DFT (PBEsol) gives the band of the N-Si stretch of SiH bonded to two N and O (mixed with the symmetric N-C stretch of CH3 bonded to N; one mode per cell) at the reacting site after the step Hf-O-H* + SiH(NMe2)3 → Hf-O-SiH(NMe2)2* + HNMe2 (earlier: HfCl4 binds at O-H and loses Cl as HCl, then H2O replaces the grafted group's Cl with OH, releasing HCl (three times)) on α-cristobalite SiO2(101) slab bearing 4.9 single silanols (≡Si-OH) per square nanometer of surface (1.6 nm² surface cell) (remark: not checked against measurements; the product may have lower forms) a surface-normal component of the infrared intensity per cell of 2.8 km/mol.
DFT (PBEsol) gives the band of the Ge-Si stretch of SiH3 bonded to Ge (one mode per cell) at the reacting site after the step Si2H6(g) → SiH3* + SiH3* (at two bonded surface atoms (bare Si and bare Ge)) on otherwise hydrogen-terminated Si(110) surface (1.3 nm² surface cell) (remark: not checked against measurements; the product may have lower forms; less sure, as it couples to atoms that were held) a surface-normal component of the infrared intensity per cell of 0.0 km/mol.
rev-vdW-DF2 gives the band of the antisymmetric deformation of CH3 bonded to Si (mixed with the antisymmetric deformation of CH3 bonded to N; umbrella of CH3 bonded to N; 5 modes per cell) at the reacting site after the step SiMe3* → SiMe2* + Me* (earlier: SiMe3(NMe2) dissociates at its bond to NMe2) on bare Ir(111) (1.0 nm² cell) (remark: not checked against measurements; the product may have lower forms) a surface-normal component of the infrared intensity per cell of 1.2 km/mol.
DFT (PBEsol) gives the band of the symmetric Ti-N stretch of N bonded to two C and Ti (one mode per cell) at the reacting site after the step Ti(NMe2)4 → Ti(NMe2)3* + NMe2* on (2×2)-O/Ru(0001), 0.25 ML in hcp hollow sites (1.0 nm² surface cell) (remark: not checked against measurements; the product may have lower forms) a surface-normal component of the infrared intensity per cell of 3.6 km/mol.
r2SCAN+rVV10 predicts that the band of the rock of NH2 bonded to Si (the higher in wavenumber of 2 such; 2 modes per cell) at the reacting site after the step Ru(chd)(CO)3 → Ru(chd)(CO)2* + CO (chd = 1,3-cyclohexadiene) on β-Si3N4(0001) with 6.0 NH2/nm² and 6.0 NH/nm² (1.5 nm² surface cell) (remark: not checked against measurements; the product may have lower forms; less sure, as it couples to atoms that were held) has a surface-normal component of the infrared intensity per cell of 1.0 km/mol.
DFT (PBEsol) predicts that the band of the bend of OH bonded to two Al (the 2nd highest in wavenumber of 3 such; one mode per cell) at the reacting site before the step O-H* + HfBr4 → O-HfBr3* + HBr on hydroxylated (0001) surface of α-Al2O3 at a bridging OH coverage of 15.3 nm⁻² (1.4 nm² surface cell) (remark: not checked against measurements; less sure, as it couples to atoms that were held; rough, from few k-points) has an absolute IR intensity A per cell (E ∥ surface, both directions summed) of 13 km/mol.
r2SCAN+rVV10 predicts that the band of the antisymmetric C-H stretch of CH3 bonded to C (4 modes per cell) at the reacting site before the step O-AlMe(OiPr)* + H2O → O-Al(OH)(OiPr)* + CH4 (earlier: AlMe2(OiPr) monomer binds at O-H and loses Me as CH4) on a-InGaZnO4 terminated by OH at an areal density of 6.9 nm⁻² (1.2 nm² surface cell) (remark: not checked against measurements; one small patch, and a learned potential made the glass) has a surface-normal component of the infrared intensity per cell of 11 km/mol.
r2SCAN+rVV10 gives the band of the O-H stretch of hydrogen-bonded OH bonded to two Hf (one mode per cell) at the reacting site after the step O-H* + RuCp2 → O-Ru(C5H5)* + CpH on hydroxylated m-HfO2(-111) with 2.3 terminal and 2.3 bridging OH groups per nm² (1.3 nm² surface cell) (remark: not checked against measurements; the product may have lower forms) a surface-normal component of the infrared intensity per cell of 20 km/mol.